{"formula": "Ba2In2O5", "sg": "C2/m, no. 12", "case": "(001)-oriented surface, 17.8 Å thick film", "xc": "PBEsol", "ionization energy [eV]": 4.90}
{"formula": "WPd4Au", "sg": "Pmmm, no. 47", "case": "(110)-oriented surface, 9.1 Å thick film", "xc": "HSE12", "D(E) averaged from about 0.2 eV below to about 0.2 eV above EF [states/eV per atom]": 0.314}
{"formula": "Ti2WNi", "sg": "Fm-3m, no. 225", "case": "hafnium at the titanium position, substituted fraction x = 1/16", "xc": "PET-MAD-S 1.6 (machine-learned potential)", "substitution energy E_sub [eV]": 0.23}
{"formula": "Ga19Sn2P15Sb6", "sg": "Cm, no. 8", "case": "large pair separation", "xc": "SevenNet-l3i5+D3(BJ) (machine-learned potential)", "pairwise interaction energy ΔE_int (positive = repulsive) [eV]": 0.151}